When In/Ta co-substituted anatase TiO₂ with 1 In and 1 Ta on the Ti sublattice per 8 f.u. (lowest-energy config. found, stress = 0, SG P4̄2m, ideal anatase axes, a ≤ b, single domain, const. strain, T = 0 K) is calculated with DFT-LDA (remark: the same calculation in r2SCAN+rVV10 missed its lab check; functionals disagree on whether it's polar; its symmetry isn't settled), the effective k value along b over ±1 MV/cm is 71.5, the change in polarization along b on applying 1 MV/cm is 6.24 μC/cm2 and the energy storage density at 1 MV/cm along b is 2.85 J/cm³.
We ran LDA on r²SCAN+rVV10 geometries on an unsupported 4-cation-layer HfO₂ (211) slab cleaved from the antipolar Pbca phase (indexing cell: 10.0 × 5.2 × 5.0 Å, adsorbates: none) (remark: not checked against measurements) and found that its surface energy (mean of both faces) is 1.55 J m⁻², its E_rel (reference: bulk monoclinic P21/c) is 569.6 meV per cation, its ΔE_bulk of the parent phase relative to the m-phase (P21/c) is 28.9 meV per cation and its magnitude of the vacuum-level step across the film is 0.00 eV.
We ran scalar-relativistic LDA on an isolated pair of neutral Ge and Zr atoms (lowest electronic state found, relative to the separate atoms) (remark: not checked against measurements) and found that its pair potential V(r) at r = 0.3 Å is 8152.8 eV, its pair potential V(r) at r = 0.35 Å is 5499.3 eV, its pair potential V(r) at r = 0.4 Å is 3805.7 eV, its pair potential V(r) at r = 0.45 Å is 2717.4 eV, its pair potential V(r) at r = 0.5 Å is 2007.7 eV and its pair potential V(r) at r = 0.6 Å is 1085.8 eV.
When the elementary step CH₃CH₂CH₂C* + * → CH₂CH₂CH₂C* + H* on Ir(111) is calculated with harmonic transition-state theory on optB88-vdW//rev-vdW-DF2 (remark: the same calculation in rev-vdW-DF2 missed its lab check on barriers), the log₁₀ of the forward rate constant kf (s⁻¹) at 200 °C is 5.0, the log₁₀ of the forward rate constant kf (s⁻¹) at 300 °C is 6.2, the log₁₀ of the forward rate constant kf (s⁻¹) at 400 °C is 7.1 and the base-10 logarithm of the per-site reverse rate constant in s⁻¹ at 300 °C and unit coverages is 6.5.
We ran DFT-LDA on the polar Pca2₁ phase of Hf₀.₅Zr₀.₅O₂ with 12.5 cat.% Ce ((111) growth plane, +2% biaxial strain, disorder represented by a single quasi-random Hf₁₄Zr₁₄Ce₄O₆₄ supercell) (remark: not checked against measurements) and found that its lattice parameter a is 5.269 Å, its lattice constant b is 5.096 Å and its lattice constant c is 5.111 Å.
When the etch step (*O)2SiF(OH) + HF(g) + HF(g) → (*O)SiF2(OH) + *OH + HF(g) (HF breaking the Si-O back bond, with a second HF as the proton's relay) on amorphous SiO2 with 4.1 OH per nm² (at a site where one Si atom starts bonded to F at 1.59, O at 1.59, O at 1.61, O at 1.63 Å, 1.45 nm² cell) is calculated with ωB97M-V//r²SCAN+rVV10 (remark: not checked against measurements; one patch of a glass that a learned potential made; one site of one small amorphous model; the reference surface relaxed to a lower form; the surface is metastable, as it has a lower form), the total binding energy of the two co-adsorbed molecules before reaction (negative if bound) is -1.11 eV, the ΔEr from isolated reactants to desorbed products is -0.31 eV, the most favorable ΔEr among the sites examined, with reactants and products both at infinite separation is -0.69 eV and the E(adsorbed products) − E(separated reactants) is -0.96 eV.
When an isolated CO molecule on unsupported graphene with a V6 pore (one hexagon removed) lined by 6 O atoms in place of C is calculated with transition-state theory on HSE06-D3(BJ) on r²SCAN+rVV10 geometries (remark: not checked against measurements; rough, by a factor of ten or more; no tunnelling), the log10 k (through-sheet barrier-crossing rate k in s⁻¹ per opening, from gas at 1 bar, 25 °C) is 3.1 and the log10 k (through-sheet barrier-crossing rate k in s⁻¹ per opening, from gas at 1 bar, 400 °C) is 4.5.
When initially bare Cu(111), after adsorbing 13.7 H per nm² (0.66 nm² cell) is calculated with RPBE//r²SCAN+rVV10 (remark: r2SCAN+rVV10 missed its lab check on level shifts), the surface work function is 4.70 eV and the work function shift with respect to the unmodified surface is 0.04 eV.
We ran DD-PBE0 on r²SCAN geometries on an additional Sb atom in organosilicate glass (SiCOH) with a 25% fraction of CH₂ bridging groups (q = +1 e, Fermi level in mid-gap, arithmetic mean over the global-minimum sites of the cells) (remark: not checked against measurements; the glass is a bond-switching model) and found that its solution energy relative to an isolated Sb atom is 0.35 eV.
When the gas-phase reaction SiCl3(dmp) → SiCl3 + dmp (dmp: 3-dimethylaminopropyl) is calculated with PBE0-D3(BJ), the Si-C bond length to the leaving ligand in the reactant is 1.860 Å, the Si-N bond length to the leaving ligand in the reactant is 3.064 Å, the summed Wiberg-Mayer bond order to the departing ligand is 0.92, the relaxed force constant of the breaking bond is 287 N/m, the q_Bader(LG), reactant (LG = leaving group) is -0.60 e and the vertical bond dissociation energy, electronic energy only is 430 kJ mol⁻¹.
When gaseous BCl2 (name: boron dichloride) is calculated with B2GP-PLYP-D3(BJ)//ωB97X-D3(BJ), the adiabatic IP is 7.30 eV.
When atomic O coadsorbed with 16.2 preadsorbed Si atoms per nm² on Mo(321) (supercell area of 1.11 nm²) is calculated with RPBE//rev-vdW-DF2 (remark: the same calculation in rev-vdW-DF2 missed its lab check on clean surfaces), the E_f (vs. H₂O(g), H₂(g)) is -0.74 eV and the change in adsorbate binding energy from the clean surface (positive = weakened, negative = strengthened) is 0.69 eV.
We ran r2SCAN meta-GGA on an O atom (bonded to 2 In, 1 Ga and 1 Zn; 3.55 Å from the defect) at an O vacancy holding one H (charge -1; as H on metal; the missing O was bonded to 3 In and 1 Ga; nearest metals In at 2.1 Å, In at 2.3 Å, Ga at 2.4 Å, In at 2.6 Å and Ga at 3.7 Å) in glassy InGaZnO₄ (remark: not checked against measurements; a learned potential made the glass; metals trap two of the electrons, and in HSE06 such forms are almost never as stable as charge +1; without the cell's charged background, about 0.2 eV higher per unit of positive charge; with the core hole its sign may differ) and found that its initial-state chemical shift of the O 1s binding energy from its mean in the defect-free film is 0.04 eV and its initial-state chemical shift of the O 1s XPS binding energy from the same atom's defect-free value is 0.09 eV.
We ran r2SCAN meta-GGA on an O atom (bonded to 2 In and 2 Ga; 3.53 Å from the defect) at interstitial H (charge +1; as a hydroxyl; nearest metals Ga at 2.3 Å, In at 2.5 Å, Ga at 2.7 Å, Ga at 2.8 Å and In at 3.1 Å) in amorphous In-Ga oxide (In:Ga = 1:2) (remark: such values missed their lab check; a learned potential made the glass) and found that its ¹⁷O QCC (C_Q) is -2.80 MHz and its η (EFG) is 0.52.
When the band of the Ge-O stretch of OH bonded to Ge (one mode per cell) at the reacting site after the step O-H* + Hf(NMe2)4 → O-Hf(NMe2)3* + HNMe2 on Ge(100)-(2×1) surface made up of H–Ge–Ge–OH dimers with all OH groups on one side of the row (1.3 nm² surface cell) is calculated with r²SCAN+rVV10 (remark: not checked against measurements; this method's intensities are noisy on Si and Ge, and weak ones by twofold or more; the product may have lower forms), the IIR per cell (E ⊥ surface) is 13 km/mol.
When the hop of a single Mo impurity into an adjacent Rh vacancy in elemental rhodium (Fm3̄m) (migration path of 2.69 Å, initial-to-final site vector (0, 0.5, 0.5) in crystal coordinates) is calculated with RPBE + a wind-force scattering model (remark: the same calculation in r2SCAN missed its lab check; its sign is often wrong in transition metals), the electromigration wind-force coefficient K, Z*_wind × ρ, with j parallel to the jump vector (negative = force in the direction of electron flow) is 143 micro-ohm cm.
We ran HSE06 on r²SCAN geometries on a Zn atom (bonded to 4 O; 2.36 Å from the defect) at interstitial H (charge -1; as a hydroxyl; nearest metals Zn at 2.4 Å, Zn at 2.4 Å, In at 2.7 Å, In at 2.7 Å and Ga at 2.7 Å) in amorphous phase of In-Ga-Zn-O with 5:1:3 cation stoichiometry (remark: such values missed their lab check; a learned potential made the glass; it may ionize in a larger cell; metals trap two of the electrons, and in HSE06 such forms are almost never as stable as charge +1) and found that its zinc-67 quadrupolar coupling C_Q is -26.4 MHz.
When an In atom (bonded to 7 O; to 6 O without the defect; 3.56 Å from the defect) at an O vacancy holding one H (charge -1; as H on metal; the missing O was bonded to 3 In and 1 Ga; nearest metals Ga at 1.7 Å, In at 1.8 Å, In at 2.5 Å, Ga at 3.6 Å and Ga at 3.7 Å) in amorphous ternary oxide containing indium and gallium in a mole ratio of 1 to 1 is calculated with LAK on r²SCAN geometries (remark: such values missed their lab check, which had only other elements; a learned potential made the glass; metals trap two of the electrons, and in HSE06 such forms are almost never as stable as charge +1), the ¹¹⁵In quadrupolar coupling constant C_Q is 219 MHz.
When a Zn atom (neighbours O at 1.91, 1.92, 1.98 and 2.31 Å; nearest metal Ga at 2.78 Å; 2.52 Å from the defect) at an O vacancy (charge +2; the missing O was bonded to 1 Ga and 2 Zn; nearest metals Zn at 2.5 Å, Zn at 2.5 Å, Ga at 2.9 Å, Ga at 3.1 Å and Ga at 3.4 Å) in amorphous ternary oxide containing gallium and zinc in a mole ratio of 1 to 2 is calculated with r²SCAN ΔSCF (remark: not checked against measurements; a learned potential made the glass; includes a lasting rearrangement of the glass; without the cell's charged background, about 0.2 eV higher per unit of positive charge), the Zn 2p core-level binding energy shift relative to the Zn average in the defect-free film is 0.54 eV.
We ran B2GP-PLYP-D3(BJ)//ωB97X-D3(BJ) on the gas-phase dissociative electron attachment e⁻ + FeCp(SiH3)(CO) → Fe(SiH3)(CO) + Cp⁻ (remark: not checked against measurements; spin-contaminated) and found that its thermodynamic energy threshold E_thr at 0 K is 1.52 eV.
When β-Ga2O3 (C2/m) with Tl on 4.17% of the Ga sites (1.6×10²¹ cm⁻³) (periodic array of neutral dopants, site beside 6 O, at the undoped r2SCAN lattice, site symmetry m, no spin-orbit coupling) is calculated with r2SCAN meta-GGA (remark: not checked against measurements), the ratio of doped to pristine conduction band velocity where EF would lie with one electron per dopant, corrected for the array's zone folding is 0.91, the spectral weight of the unfolded conduction band at the hypothetical EF for n = N_dopant is 73 %, the Tl-projected weight of the conduction band at the EF expected for one electron per dopant is 21 % and the contribution of the replaced host atom to the conduction band before doping, at the Fermi level for one electron per dopant is 2.0 %.
When the gas-phase ion-pair dissociation e⁻ + HOCO → C(OH)⁺ + O⁻ + e⁻ (parent molecule: hydroxyformyl radical) is calculated with r²SCAN-D4//ωB97X-D3(BJ) (remark: not checked against measurements), the thermodynamic energy threshold E_thr at 0 K is 13.53 eV.
When the gas-phase reaction ZnCl(NEt2) → ZnCl(NHEt) + C2H4 is calculated with r²SCAN-D4//PBE0-D3(BJ) (remark: not checked against measurements), the HTS − H_reactants at 298 K, single step is 256.8 kJ mol⁻¹.
When the etch step (*Si)3SiF + NH3(g) → (*Si)3Si(NH2) + HF(g) (NH3 replacing F) on F-terminated Si(111) (one F per surface Si atom) (cell area 1.15 nm²) is calculated with transition-state theory on HSE06-D3(BJ)//r²SCAN+rVV10 (remark: r2SCAN+rVV10 missed its lab check on barriers; the products lie above the transition state), the log10 of the reaction rate per free site in s⁻¹ from the gas phase at 1 Torr and 25 °C is -1.7, the log10 of the reaction rate per free site in s⁻¹ from the gas phase at 1 Torr and 250 °C is -0.4, the log10 of the reaction rate per free site in s⁻¹ from the gas phase at 1 Torr and 600 °C is 0.4, the log10 k (k in s⁻¹, reaction from the adsorbed state, 25 °C) is 5.4 and the log10 k (k in s⁻¹, reaction from the adsorbed state, 250 °C) is 8.3.